First-principles data

rutile TiO2 with 4 Sc for Ti and 2 O vacancies in 8 formula units (lowest arrangement found, stress-free, space group P1, the ideal rutile cell's axes a ≤ b) was studied in DFT (PBEsol) (remark: not checked against measurements; the rutile cell is probably only metastable), where its mean Born effective charge of Sc along a equals 3.53 e, its mean Born effective charge of Sc along b equals 4.11 e, its mean Born effective charge of Sc along c equals 4.34 e, its mean Born effective charge of Ti along a equals 4.84 e, its mean Born effective charge of Ti along b equals 5.25 e and its mean Born effective charge of Ti along c equals 5.15 e.